Calculated properties

formula & symmetry & functional & result & experiment \\
\hline
MnCo3 & P-6m2 & PBE & ρ$_{calc}$ 8.990 g/cm3; mean nearest-neighbor separation 2.457 Å; unit cell dimension a 2.480 Å; unit-cell parameter c 8.036 Å; mean distance between the manganese site and the 12 closest atoms 2.465 Å & - \\
Cu1 In2 Ni3 & P-6m2, No. 187 & PBEsol & ρ$_{calc}$ 8.449 g/cm3; mean nearest-neighbor separation 2.486 Å; unit cell dimension a 5.085 Å; unit-cell parameter c 4.118 Å; mean distance between the copper site and the 9 closest atoms 2.641 Å & - \\
Ga1 H4 Na1 O4 & P2/m, No. 10 & PBE+D3(BJ) & ρ$_{calc}$ 2.995 g/cm3; mean nearest-neighbor separation 1.211 Å; unit cell dimension a 4.641 Å; cell parameter along the b axis 3.218 Å; unit-cell parameter c 5.969 Å; conventional unit cell angle β 91.43 deg & - \\
Ba2 Nb1 O6 Sc1 & Amm2, No. 38 & PBE & ρ$_{calc}$ 5.774 g/cm3; mean nearest-neighbor separation 2.151 Å; unit cell dimension a 8.321 Å; cell parameter along the b axis 5.916 Å; unit-cell parameter c 5.942 Å; mean distance between the niobium site and the 6 closest atoms 2.052 Å & - \\
Bi1 In1 & Fm-3m, No. 225 & PBEsol & ρ$_{calc}$ 9.015 g/cm3; mean nearest-neighbor separation 3.101 Å; unit cell dimension a 6.202 Å; mean distance between the bismuth site and the 6 closest atoms 3.101 Å & - \\
Ba1 Li2 O5 Y1 & P4/mmm, No. 123 & PBE & ρ$_{calc}$ 4.746 g/cm3; mean nearest-neighbor separation 2.075 Å; unit cell dimension a 3.773 Å; unit-cell parameter c 7.869 Å; mean distance between the lithium site and the 5 closest atoms 1.961 Å & - \\
Pb2ZnSe3 & P-3m1 & PBE & ρ$_{calc}$ 7.574 g/cm3; mean nearest-neighbor separation 2.919 Å; unit cell dimension a 4.178 Å; unit-cell parameter c 10.39 Å; mean distance between the zinc site and the 6 closest atoms 2.779 Å & - \\
Co2 Pt1 Si6 & I4/mmm, No. 139 & PBE & ρ$_{calc}$ 6.394 g/cm3; mean nearest-neighbor separation 2.337 Å; unit cell dimension a 3.816 Å; unit-cell parameter c 17.17 Å; mean distance between the platinum site and the 8 closest atoms 2.514 Å & - \\
Bi2 Pd1 & Pnnm, No. 58 & PBEsol & ρ$_{calc}$ 11.14 g/cm3; mean nearest-neighbor separation 2.732 Å; unit cell dimension a 5.507 Å; cell parameter along the b axis 6.866 Å; unit-cell parameter c 4.135 Å; mean distance between the palladium site and the 6 closest atoms 2.755 Å & Bi2 Pd1 (α, C2/m): density = 11.65 g/cm³ (X-ray density) \\
Nb2 Ni8 Ta1 Ti1 & R3m, No. 160 & r2SCAN & ρ$_{calc}$ 9.728 g/cm3; mean nearest-neighbor separation 2.474 Å; unit cell dimension a 4.735 Å; unit-cell parameter c 23.32 Å; mean distance between the nickel site and the 6 closest atoms 2.372 Å & - \\
Br6 Rb2 Se1 & Fm-3m, No. 225 & PBEsol & ρ$_{calc}$ 4.214 g/cm3; mean nearest-neighbor separation 2.822 Å; unit cell dimension a 10.48 Å; mean distance between the rubidium site and the 12 closest atoms 3.704 Å & - \\
Ir1 Si4 Ti1 & Amm2, No. 38 & r2SCAN & ρ$_{calc}$ 7.023 g/cm3; mean nearest-neighbor separation 2.495 Å; unit cell dimension a 3.696 Å; cell parameter along the b axis 3.583 Å; unit-cell parameter c 12.58 Å; mean distance between the iridium site and the 10 closest atoms 2.606 Å & - \\
Al1 Cu3 Ga2 O6 & C2/m, No. 12 & PBE & ρ$_{calc}$ 5.680 g/cm3; mean nearest-neighbor separation 1.905 Å; unit cell dimension a 5.154 Å; cell parameter along the b axis 8.929 Å; unit-cell parameter c 6.008 Å; conventional unit cell angle β 106.6 deg & - \\
double perovskite Sr2TiMoO6 & #225 & r2SCAN & ρ$_{calc}$ 5.637 g/cm3; mean nearest-neighbor separation 2.131 Å; unit cell dimension a 7.879 Å; mean distance between the titanium site and the 6 closest atoms 1.967 Å & - \\
Hf1 Se1 Si1 & P4/nmm, No. 129 & PBE+D3(BJ) & ρ$_{calc}$ 8.968 g/cm3; mean nearest-neighbor separation 2.660 Å; unit cell dimension a 3.571 Å; unit-cell parameter c 8.294 Å; mean distance between the selenium site and the 4 closest atoms 2.727 Å & density = 8.65 g/cm³ (tetragonal, X-ray density), a = 3.63, c = 8.32 Å (tetragonal) \\
cubic BaSnO3 & Pm-3m & PBEsol & ρ$_{calc}$ 7.201 g/cm3; mean nearest-neighbor separation 2.232 Å; unit cell dimension a 4.123 Å; mean distance between the barium site and the 5 closest atoms 2.916 Å & density = 7.23 g/cm³ (calculated from lattice parameter), a = 4.116 Å (cubic perovskite) \\